{"compound": "Eu₂FeH₆", "space_group": "Fm-3m", "system": "at 300 kelvin", "method": "r²SCAN", "wavenumber below which vibrational modes carry 50% of the heat current [cm^-1]": 56, "wavenumber below which vibrational modes carry 90% of the heat current [cm^-1]": 91}